Calculations on an O atom (bonded to 1 In, 1 Ga and 2 Zn at 1.86 to 2.35 Å) (the higher in coupling of 2 such) in In-Ga-Zn oxide (amorphous, 5:1:3 metal atomic ratio) (defect-free, melt-quenched sample 1) with r2SCAN with semicore states (remark: such values missed their lab check; a learned potential made the glass) yield a C_Q (e²qQ/h) of ¹⁷O of 1.93 MHz. With rev-vdW-DF2//r2SCAN+rVV10, we obtain for (cyclopentadienyl)trimethoxohafnium adsorbed on Cu2O(100) with 5.6 bridging OH per nm² (a model of copper's native oxide) (1.43 nm² cell) (remark: not checked against measurements) a molecular ΔE$_{ads}$ (negative for binding) of -0.92 eV. With r2SCAN+rVV10, we obtain for wurtzite Al$_{0.67}$Sc$_{0.33}$N doped with 4.17% B on the cation sites (0 GPa, Al$_{30}$Sc$_{16}$B$_2$N$_{48}$ quasirandom supercell, single configuration) a mean Born effective charge of nitrogen at right angles to the c axis of -2.76 e and a mean c-axis Born effective charge of N of -2.96 e. Calculations on a Si dangling bond (backed by three Si, a model of the Pb1 centre) with added S near the interface of Si(001) surface covered with SiO$_2$ (distance from interface 2 into the Si: 0.7 Å) with r2SCAN (remark: one site in one model; shallow levels aren't counted; a lower structure may be missing; the passivant also bonds to other atoms) yield a stable charge state at the Si VBM of 1 e and a defect charge state with the Fermi level at the Si conduction band edge of -1 e. With r2SCAN, we obtain for antipolar orthorhombic (Pbca) Hf0.5Zr0.5O2 with Y on 3.12% of the cation sites and Ta on 3.12% of the cation sites (stress-free, one quasi-random Hf15Zr15YTaO64 cell) (remark: not checked against measurements) a relative energy (polar Pca2_1 phase = 0) of -13.0 meV per formula unit. Calculations on the formation of MoH(OH)Cl$_4$ from MoCl$_4$ and H$_2$O by gas-phase oxidative addition with CCSD(T)//ωB97X-D3(BJ) (remark: the same calculation in ωB97M-V missed its lab check on activation energies; its basis overbinds saddles with such heavy atoms, so the barrier is probably too low) yield an enthalpic barrier at 298 K from infinitely separated reactants along the singlet reaction path of 193.2 kJ mol⁻¹. Calculations on an O atom (bonded to 1 In, 1 Ga and 2 Zn; 1.84 Å from the defect) at interstitial H (charge +1; as a hydroxyl; nearest metals Zn at 2.2 Å, Ga at 2.3 Å, In at 2.4 Å, In at 2.6 Å and Zn at 2.7 Å) in a-InGaZnO$_4$ with LAK on r2SCAN geometries (remark: such values missed their lab check; a learned potential made the glass) yield a C_Q (e²qQ/h) of ¹⁷O of -2.30 MHz. Calculations on an O vacancy near the interface of amorphous HfO2 on amorphous InGaZnO4 (2.4 Å into the amorphous InGaZnO4 from interface 1, at a site bonded to 1 Ga + 2 In + 1 Zn, Fermi level at the VBM of amorphous InGaZnO4, against O2 molecules) with HISS (remark: one site in one model; includes a wider rearrangement of the stack; not checked against measurements) yield a formation energy, charge state +1 of 0.57 eV and a formation energy, charge state 0 of 3.51 eV. Calculations on a Hf atom (in Br3Hf; bonded to 3 Br, and to 2 O of the surface) of reacted HfBr4 (split into Br3Hf (on O and Si) and Br (on Si)) on dried a-SiO$_2$ with strained, exposed Si atoms and 1.4 free OH groups per nm² (adsorbed at a surface density of 0.69 × 10¹⁴ per cm²) with r2SCAN+rVV10 (remark: one small patch, and a learned potential made the glass; the surface is metastable, as it has a lower form; other products may be lower) yield a shortest Hf–Br bond length of 2.47 Å, a Hf-Br bond length (max) of 3.07 Å, a shortest Hf–O bond length to the surface of 1.90 Å, a d$_{max}$(Hf–O) to the surface of 1.97 Å and a z − z(top heavy atom of the adsorbate-free surface) of 0.1 Å. Calculations on an ordered monolayer of the phosphonic acid C11H25O3P (R-PO(OH)2 → RPO3H* + ½ H2, R = undecyl) on bare Mo(110) (4.77 molecules per nm², 1 per cell) with r2SCAN+rVV10 on rev-vdW-DF2 geometries (remark: not checked against measurements) yield a SAM formation energy per molecule vs the unfunctionalized surface and gas-phase precursor (negative if exothermic) of -3.94 eV and a WF of the uncoated surface of 4.76 eV. With r2SCAN+rVV10, we obtain for the etch step (*Ge)SiF3 + HF(g) → *GeH + SiF4(g) (HF breaking the last Si-Ge back bond; once the site has reacted with 2 HF) on 2×1-reconstructed Si$_{0.5}$Ge$_{0.5}$(100) surface, one H per dimer atom (starting geometry around one Si atom: Si-F bonds of 1.58, 1.59 and 1.59 Å, Si-Ge bond of 2.37 Å, in a cell of 1.22 nm²) (remark: one random arrangement of the alloy) a ZPE correction to the activation energy from the adsorbed state of -0.12 eV, a zero-point vibrational energy correction to the TS energy, with separated reactants as the zero of energy of -0.06 eV, a zero-point correction to the adsorption energy before reaction of 0.06 eV and a ΔE$_{ZPE}$ for the reaction, from isolated reactants to isolated products of 0.01 eV. Calculations on the reaction C6H6O3P* + H* → C6H6 + HO3P* at a full inhibitor layer of phenylphosphonic acid (bound by PhPO3H2 + OH* → PC6H6O3* + H2O; 3.6 per nm²) on amorphous Al2O3 with 7.2 OH per nm² (1.11 nm² cell) with rev-vdW-DF2//r2SCAN+rVV10 (remark: r2SCAN+rVV10 missed its lab check on layers' densities and losses; one patch of a glass that a learned potential made; the slab has a lower form) yield an energy of reaction to the adsorbed products of -0.28 eV, a reaction energy ΔE, products fully separated of 0.19 eV and an energy of desorption of the volatile product of 0.48 eV. Calculations on the (032) twin boundary in C54 TiSi2 (with a the shortest axis and c the longest) with r2SCAN (remark: not checked against measurements) yield an ideal work of separation of 2.80 J m⁻². With r2SCAN+rVV10, we obtain for a single Bi adatom on Ru(0001), with a quarter layer of O in hcp hollows (2×2) (before reaction with the surface) (remark: this method missed its lab check; the slab's magnetism may be an artefact) an energy released on adsorbing a free atom from vacuum (positive if exothermic) of 3.73 eV. Calculations on the dissociation of adsorbed Ti(NH$_2$)I$_4$ into adsorbed Ti(NH)I$_4$ and H on the N/Ti-terminated TiN(100) surface with RPBE//rev-vdW-DF2 (remark: this method puts whole depositions too far uphill) yield a reaction energy at infinite separation of the adsorbed species of 0.67 eV. With ωB97M-V/SMD//B3LYP-D4 with no outer waters, we obtain for aqueous [WO2Cl(OH)(H2O)2] (distorted octahedral, singlet) an E$_{HOMO}$ of -10.761 eV, an E(LUMO) (may correspond to a diffuse state) of 0.318 eV, a ΔG$_{solv}$ (implicit solvent) of -159.2 kJ mol⁻¹ and a molecular electric dipole moment of 14.19 D. With r2SCAN ΔSCF on r2SCAN+rVV10 geometries, we obtain for a surface Si atom (bonded to 4 Ni and Si, and to C of the adsorbate; level with the adsorbate-free surface's top heavy atom) beside intact adsorbed CF3COOH on bare NiSi(010), in the setting Pnma, whose b is the shortest axis (coverage 0.89 per nm²) (remark: its lab check passed, but had no case like this; the thin slab distorts; the surface is metastable, as it has a lower form; at best metastable, as a reacted form is lower) a BE(Si 2p3/2) relative to the Fermi edge with single-line experimental calibration of 99.30 eV, a Si 2p3/2 binding energy shift relative to the substrate peak of -0.27 eV, an initial-state Si 2p3/2 chemical shift referenced to the substrate signal of -0.24 eV and a core-hole screening contribution to the Si 2p3/2 BE shift relative to the substrate signal of -0.03 eV. With transition-state theory on PBEsol, we obtain for an isolated Ir adatom on Ir(110) (remark: the same calculation in r2SCAN+rVV10 missed its lab check on barriers) a single-path hopping rate in the second most favourable direction at 25 °C of 1.4e-17 s⁻¹, a single-path hopping rate in the second most favourable direction at 100 °C of 8.9e-12 s⁻¹, a single-path hopping rate in the second most favourable direction at 250 °C of 3.6e-05 s⁻¹ and a single-path hopping rate in the second most favourable direction at 400 °C of 0.17 s⁻¹. Calculations on Ga in place of Zn at the 180° domain wall on (11-20) in wurtzite ZnO (the armchair inversion boundary, charge +1, one defect per 116 Å² of wall, wall moving held flat) with PBEsol on r2SCAN+rVV10 geometries (remark: not checked against measurements; uncorrected for its images' field, which can attract the wall) yield an energy barrier for the DW to step through the point defect, easy direction of motion of 0.960 eV, a domain-wall step barrier through the defect, harder direction of 0.961 eV, an overall migration barrier of the domain wall past the defect in the easier direction of 0.987 eV and an overall DW propagation barrier across the defect site (harder direction) of 0.990 eV. Calculations on an O atom (bonded to 4 In; 3.91 Å from the defect) at an O vacancy (charge +2; the missing O was bonded to 3 In; nearest metals In at 2.2 Å, In at 2.2 Å, In at 2.8 Å, In at 3.3 Å and In at 3.6 Å) in amorphous In-Zn oxide (In:Zn = 2:1) with HSE06 on r2SCAN geometries (remark: such values missed their lab check; a learned potential made the glass; includes a lasting rearrangement of the glass) yield a C_Q (e²qQ/h) of ¹⁷O of 1.39 MHz. Calculations on the gas-phase reaction Li(OEt) → LiH + MeCHO with ωB97M(2)//PBE0-D3(BJ) (remark: not checked against measurements; the saddle lies below the separated products) yield a one-step activation enthalpy at 298 K of 135.1 kJ mol⁻¹. With r2SCAN-D4/SMD//B3LYP-D4 with no outer waters and a literature proton hydration energy, we obtain for the aqueous protolysis reaction [Ga(NH$_3$)$_2$(H$_2$O)$_4$]³⁺ ⇄ [Ga(NH$_3$)$_2$(OH)(H$_2$O)$_3$]²⁺ + H⁺ (remark: the same calculation in ωB97M-V/SMD missed its lab check; the method's mean absolute error on like measurements is 4.0 log units) a pK_a at 25 °C of -1.5. With DD-PBE0 on HSE06 geometries, we obtain for a C–N defect pair (C$_{O}$–N$_{O}$) in monoclinic Ga$_2$O$_3$ (charge 0, spin 1/2, on the O site with 3 Ga at a mean 1.87 Å and the O site with 3 Ga at a mean 1.87 Å, about Cs symmetry, nucleus: Ga with 4 O at 1.84 to 1.87 Å, 4.75 Å from the atom with the most spin, mean of 2 alike) (remark: this charge is never the stable one) a ⁶⁹Ga quadrupole coupling constant of 15.3 MHz and a N↑ − N↓ in the atom's Voronoi cell of 0.002 electrons. With HSE06 on r2SCAN geometries, we obtain for an O atom (bonded to 3 In and 1 Ga at 1.90 to 2.38 Å) in In-Ga-Zn oxide (amorphous, 3:2:1 metal atomic ratio) (defect-free, melt-quenched sample 2) (remark: such values missed their lab check; a learned potential made the glass) a C_Q (e²qQ/h) of ¹⁷O of -3.34 MHz.